DFT results

rev-vdW-DF2 run on atomic Si adsorbed on Co/Si-terminated CoSi(100) precovered with 13.7 Si per nm², 1.17 nm² cell (remark: the surface itself rearranges) finished: net charge of the adsorbed species by Bader analysis = 0.04 e, Δφ on adsorption = 0.03 eV, top harmonic vibrational frequency of the adsorbed species = 257 cm-1
RPBE//rev-vdW-DF2 run on the reaction Ru(EtCp)(dmpd)(g) + CH3OH(g) → Ru(s) + Hdmpd(g) + EtCpH(g) + HCHO(g), EtCpH: 1-ethylcyclopentadiene, Hdmpd: 2,4-dimethyl-1,3-pentadiene, dmpd: 2,4-dimethylpentadienyl (remark: this method missed its lab check, putting depositions too far uphill) finished: reaction energy without zero-point or thermal corrections = 0.14 eV, thermodynamic driving force as ΔG of reaction at 200 °C, each gas at 1 bar = -1.00 eV, thermodynamic driving force as ΔG of reaction at 300 °C, each gas at 1 bar = -1.21 eV, thermodynamic driving force as ΔG of reaction at 400 °C, each gas at 1 bar = -1.42 eV